DFT results

hafnium titanium carbide (Hf₂TiC₃) [P-3m1], +0.75% biaxial strain in the (0001) plane | PET-OMAD-S (machine-learned potential) | energy relative to the unstrained cell: 1.893 meV/atom | mean in-plane stress, positive in tension: 3.522 GPa
ideal β-cristobalite SiO₂, +2% biaxial strain in the (110) plane | DFT (PBE) | energy relative to the unstrained cell: 10.37 meV/atom | mean in-plane stress, positive in tension: 4.954 GPa
Ge2Si [C2/m], +0.5% biaxial strain in the (001) plane | GFN1-xTB (tight binding) | energy relative to the unstrained cell: 0.464 meV/atom | mean in-plane stress, positive in tension: 0.630 GPa
W₃Re intermetallic [P2/m], -1% biaxial strain in the (001) plane | EAM (force field) | energy relative to the unstrained cell: 9.338 meV/atom | mean in-plane stress, positive in tension: -10.64 GPa
GeSnO₄ [Cmmm], +3% uniaxial strain along [010] | DFT-LDA | energy relative to the unstrained cell: 11.26 meV/atom | uniaxial stress, positive in tension: 11.17 GPa
rutile TiO₂, +0.75% shear strain between [100] and [001] | rigid-ion Morse (force field) | energy relative to the unstrained cell: 0.248 meV/atom | shear stress: 1.011 GPa
Bi₃SbTe₆ [R3m], -2% biaxial strain in the (0001) plane | PBE+D3(BJ) | energy relative to the unstrained cell: 5.591 meV/atom | mean in-plane stress, positive in tension: -1.382 GPa
niobium tungsten molybdenum selenide (Nb₂WMoSe₈) [Pmm2], -0.75% uniaxial strain along [001] | r²SCAN+D3(BJ) | energy relative to the unstrained cell: 0.700 meV/atom | uniaxial stress, positive in tension: -1.243 GPa
Fe₉PtPd₂ intermetallic [Cmmm], +1.8% shear strain between [100] and [010] | EAM (force field) | energy relative to the unstrained cell: 0.232 meV/atom | shear stress: 0.331 GPa
Al₂NP [R3m], +1% uniaxial strain along [1-100] | PET-OMAD-S (machine-learned potential) | energy relative to the unstrained cell: 0.723 meV/atom | uniaxial stress, positive in tension: 1.453 GPa
Sn₂SSe₃ [Pm], +2.4% uniaxial strain along [001], other dimensions held | PBE+D3(BJ) | energy relative to the unstrained cell: 4.317 meV/atom | uniaxial stress, positive in tension: 2.441 GPa
barium scandium tantalum oxide (Ba₂ScTaO₆) [Amm2], +1% uniaxial strain along [010], other dimensions held | DFT (PBE) | energy relative to the unstrained cell: 0.880 meV/atom | uniaxial stress, positive in tension: 2.245 GPa
TaNbO4 [Pmmm], -1.2% uniaxial strain along [010] | r2SCAN meta-GGA (remark: doubtful) | energy relative to the unstrained cell: 2.664 meV/atom
MoW₃S₂Se₆, ultrathin sheet, +2% biaxial strain in its plane | Stillinger-Weber (force field) | energy relative to the unstrained cell: 10.86 meV/atom | mean in-plane stress, positive in tension: 2.724 N/m
Sr2MgWO6 [I4/m], +2% biaxial strain in the (001) plane | DFT-LDA | energy relative to the unstrained cell: 7.933 meV/atom | mean in-plane stress, positive in tension: 5.130 GPa
lead strontium titanium oxide (PbSrTi₂O₆) [Fm-3m], +2% uniaxial strain along [001], other dimensions held | PET-MAD-S 1.6+D3(BJ) (machine-learned potential) | energy relative to the unstrained cell: 4.503 meV/atom | uniaxial stress, positive in tension: 5.853 GPa
yttrium scandium aluminum nitride (YSc₆AlN₈) [Pmm2], +1.5% shear strain between [001] and [100] | DFT (PBE) | energy relative to the unstrained cell: 0.936 meV/atom | shear stress: 1.723 GPa
magnesium zinc oxide (MgZn₇O₈) [Pm], +0.8% biaxial strain in the (010) plane | PET-OMat-S (machine-learned potential) | energy relative to the unstrained cell: 0.920 meV/atom | mean in-plane stress, positive in tension: 1.511 GPa
zirconium niobium nitride (ZrNb₅N₆) [R32], +4.5% biaxial strain in the (10-10) plane, other dimensions held | r2SCAN meta-GGA | energy relative to the unstrained cell: 93.31 meV/atom | mean in-plane stress, positive in tension: 27.77 GPa
ZnGePAs [R3m], +2% biaxial strain in the (0001) plane, other dimensions held | PET-OMAD-S (machine-learned potential) | energy relative to the unstrained cell: 8.511 meV/atom | mean in-plane stress, positive in tension: 3.058 GPa
14H-SiC, +1.6% biaxial strain in the (0001) plane, other dimensions held | Tersoff (force field) | energy relative to the unstrained cell: 9.605 meV/atom | mean in-plane stress, positive in tension: 9.204 GPa
barium calcium tungsten sulfide (Ba₂CaWS₆) [I4/m], -3% biaxial strain in the (001) plane, other dimensions held | DFT (PBEsol) (remark: doubtful) | energy relative to the unstrained cell: 19.61 meV/atom
ScGaO3 [Cm], -0.8% biaxial strain in the (010) plane | CHGNet 0.3.0 (machine-learned potential) | energy relative to the unstrained cell: 1.060 meV/atom | mean in-plane stress, positive in tension: -1.844 GPa
PbSi4C5 [R3m], -1.2% biaxial strain in the (0001) plane | PET-MAD-S 1.6 (machine-learned potential) | energy relative to the unstrained cell: 4.765 meV/atom | mean in-plane stress, positive in tension: -5.591 GPa
barium titanium platinum oxide (Ba₄Ti₂PtO₁₀) [Cmce], +2% uniaxial strain along [010] | DFT (PBEsol) | energy relative to the unstrained cell: 2.065 meV/atom | uniaxial stress, positive in tension: 2.229 GPa
SrSbSe₂F [P4/nmm], -1.2% biaxial strain in the (001) plane | SevenNet-l3i5+D3(BJ) (machine-learned potential) | energy relative to the unstrained cell: 2.562 meV/atom | mean in-plane stress, positive in tension: -1.472 GPa
gallium aluminum arsenide (GaAl₇As₈) [P-4m2], +3% biaxial strain in the (001) plane, other dimensions held | r2SCAN meta-GGA | energy relative to the unstrained cell: 20.69 meV/atom | mean in-plane stress, positive in tension: 4.537 GPa
BeAl2O4 [Pnma], +2.25% shear strain between [001] and [100] | SevenNet-0 (machine-learned potential) | energy relative to the unstrained cell: 1.664 meV/atom | shear stress: 2.833 GPa
Ti₂SiGe [C2/m], +2.4% biaxial strain in the (001) plane | PET-MAD-S 1.6 (machine-learned potential) | energy relative to the unstrained cell: 9.129 meV/atom | mean in-plane stress, positive in tension: 3.865 GPa
C₃Si [P-4m2], +2% biaxial strain in the (001) plane, other dimensions held | GFN1-xTB (tight binding) | energy relative to the unstrained cell: 13.30 meV/atom | mean in-plane stress, positive in tension: 12.45 GPa
tungsten molybdenum nitride (W₂MoN₃) [P3m1], +2% biaxial strain in the (0001) plane, other dimensions held | PET-MAD-S 1.6 (machine-learned potential) | energy relative to the unstrained cell: 13.63 meV/atom | mean in-plane stress, positive in tension: 9.139 GPa
GaAlPSb [Pmm2], -2% biaxial strain in the (010) plane | DFT (PBEsol) | energy relative to the unstrained cell: 8.364 meV/atom | mean in-plane stress, positive in tension: -2.793 GPa